When C₁₀H₂₄Cu₂N₄O₈ (P1̄, triclinic) (under 8 GPa) is calculated with rVV10 (remark: not the ground state), the calculated direct band gap is 0.687 eV.
When CSe (P2₁3, cubic) is calculated with HSE06+D3 (remark: doubtful: two programs disagree under rev-vdW-DF2), the calculated direct band gap is 4.046 eV.